Hf3VO8 (Pm) by PET-OMat-S (machine-learned potential) (remark: doubtful) => arithmetic mean of the Voigt and Reuss shear moduli 21.24 GPa, Hill Young's modulus EH 60.16 GPa, νH 0.416, longitudinal wave speed cL in a polycrystal 5.445 km/s, transverse acoustic velocity vT in polycrystalline form 2.062 km/s, Debye temperature from elastic wave velocities 257.5 K
Tl5AuO2Se (P4/mmm), at the lattice parameters of Cs5AuO2Se by evGW0@r²SCAN => calculated energy band gap 0.2 eV
Cs2MgIBr3 (Immm), 1.5 GPa by HSE06 => V/N 37 A^3/atom
CsRb2CdF5 (Immm) by SCAN => calculated energy band gap 4.9 eV
CdMnSi (P4/nmm), at the lattice parameters of MgMnSi by PBEsol => magnetic moment 0.6 Bohr magnetons per atom
TiSnVS6 (P-31c) by MS-PBEl => magnetic moment 0.1 Bohr magnetons per atom
LaMnSiN (P4/nmm) by PET-OMat-S (machine-learned potential) => arithmetic mean of the Voigt and Reuss shear moduli 66.51 GPa, Hill Young's modulus EH 171.3 GPa, C11 191.4 GPa, C12 110.5 GPa, C13 88.95 GPa, C33 255.3 GPa
Ga4N3P (R3m), at 8 GPa by r²SCAN => relative change in volume ΔV/V0 -4.757 %
CrFe4Rh (F-43m) by LDA (remark: doubtful) => longitudinal wave speed cL in a polycrystal 6.783 km/s, transverse acoustic velocity vT in polycrystalline form 3.856 km/s, Debye temperature from elastic wave velocities 574.3 K
Rb2AuNiF6 (Fm-3m) by LAK => density of electronic states g(E) within roughly 0.2 eV on either side of the Fermi level 0.174 states/eV per atom, spin polarization P close to the Fermi level 100 %, maximum spin magnetic moment on a single atom 1.532 Bohr magnetons
Au2CuZn (P4/mmm) by r²SCAN+D3(BJ) (remark: doubtful) => ⟨vF⟩ 12.17 10⁵ m/s
IrGe4 (P3121), ε_[11-20] = +2%, uniaxial by r²SCAN+SOC => density of electronic states g(E) within roughly 0.4 eV on either side of the Fermi level 0.206 states/eV per atom
AuInSb (I4mm) by r²SCAN+SOC => E_form 0.1 eV per atom
ScPb2TaO6 (P4/mbm) by AM05 => hole effective mass (harmonic mean over directions) 0.713 m_0
MnNi2 (Cmcm) by PBEsol (remark: not the ground state) => density of electronic states g(E) within roughly 0.2 eV on either side of the Fermi level 1.695 states/eV per atom, spin polarization P close to the Fermi level 46.72 %, arithmetic mean of the Voigt and Reuss shear moduli 99.81 GPa, Hill Young's modulus EH 256.4 GPa, maximum spin magnetic moment on a single atom 1.544 Bohr magnetons, νH 0.284
Nb3Co2Mo2 (R-3m) by r²SCAN => magnetic moment 0.6 Bohr magnetons per atom
Hf6CO2 (P-31m) by mBEEF => V/N 15 A^3/atom
BaSrSbI (R3m) by PBEsol+D3(BJ) => conduction-band effective mass 0.33 m_0
GdCuSTe (R-3m), ε_[0001] = +0.5%, uniaxial by HSE06 => calculated energy band gap 1.7 eV
InNiF3 (Pm-3m) by v2-sregTM => maximum spin magnetic moment on a single atom 1.681 Bohr magnetons
ReW3Se7Te (P3m1) by HSE06+D3(BJ) (remark: without LO-TO splitting) => maximum zone-center phonon frequency (no LO-TO splitting) 328 cm⁻¹
Mn2CdGa (P4/mmm) by SevenNet-l3i5 (machine-learned potential) => E_form 0.1 eV per atom
La2CrAlO6 (P4/mmm) by M05-2X (remark: not the ground state) => maximum spin magnetic moment on a single atom 2.805 Bohr magnetons
Mg2SiO4 (P-3m1), -2.4% biaxial strain in the (0001) plane by r²SCANh => calculated energy band gap 6.7 eV [expt.: unstrained Mg2SiO4 (forsterite, Pnma): optical gap 7.5 eV (single crystal, onset of absorption, possibly excitonic, band gap may be higher, optical transmission)]